First-principles data

According to DFT (r2SCAN), substitutional Ni on the Cr site in CrNb2TaN2 (P4/nmm) (1 of 8 replaced) has a unit-cell parameter a of 3.078 Å, a lattice parameter c of 15.42 Å, a mean nearest-neighbor distance dNN of the dopant site of 1.940 Å and a volume change per atom of 0.013 %.
At the DFT (r2SCAN) level, CaNi4AsP2 (P4/mmm) shows a unit-cell parameter a of 3.895 Å and a lattice parameter c of 7.269 Å.
At the r2SCAN+rVV10 level, substitutional Rh on the Pt site (site 1 of 2) in Pt2SnTiS8 (P2/m) (1 of 4 replaced) shows a unit-cell parameter a of 6.198 Å, a length of lattice vector b of 3.543 Å, a lattice parameter c of 10.71 Å, an average nearest-neighbor distance at the 6-coordinate dopant site of 2.375 Å and a volume change per atom of -1.990 %.
According to DFT (r2SCAN), substitutional Al on the vanadium site in zircon-type VLuO4 (I4_1/amd) (1 of 6 replaced) has a unit-cell parameter a of 7.006 Å, a lattice parameter c of 6.239 Å, an average nearest-neighbor distance at the 4-coordinate dopant site of 1.742 Å and a volume change per atom of 0.117 %.